First-principles data

Crystal  Space group  Case  Functional  Remark  Surface energy [J/m²]  observed
hexagonal CdTe(101̄0) surface  -  16.2-Å-thick slab  LDA  doubtful: it includes the strain energy of another functional's geometry  0.30  -
cubic LaH₃(110) surface  -  11.8-Å-thick slab  PET-OMAD-S (machine-learned potential)  -  -0.45  -
Ir2 Mo1 Si2 Zr1(100) surface  Pmn2₁  5.7-Å-thick slab  r²SCAN  -  2.73  -
Li2 Nb1 O6 Ta1(112̄0) surface  R3̄  7.7-Å-thick slab  PBEsol  -  1.24  -
Co1 Cu1(112̄0) surface  R3̄m  6.2-Å-thick slab  EAM (force field)  -  1.99  -
Al1 Ga1 N1 P1(112̄0) surface  R3m  5.3-Å-thick slab  PBE+D3(BJ)  doubtful: it includes the strain energy of another functional's geometry  1.10  -
Co1 Ge1 Ni1 Si1(010) surface  Pmc2₁  17.3-Å-thick slab  MACE-MPA-0 (machine-learned potential)  -  2.06  -
face-centered cubic Pd(111) surface  -  11.4-Å-thick slab  PBEsol  doubtful: it includes the strain energy of another functional's geometry  1.68  Pd (fcc, Fm-3m): mean surface energy 2.1 J/m²
costibite CoSbS(100) surface  -  3.6-Å-thick slab  PBE  doubtful: it includes the strain energy of another functional's geometry  0.60  -
NiAs-type CrTe  P63/mmc  (10-10) surface, 3.5 Å film  LDA  doubtful: it includes the strain energy of another functional's geometry  0.65  -
Al1 O3 Sc1(112̄0) surface  R3c  10.2-Å-thick slab  rigid-ion Morse (force field)  -  2.13  -
B1 Ga1 P2(112̄0) surface  P3m1  5.2-Å-thick slab  PET-OMAD-S (machine-learned potential)  -  0.81  -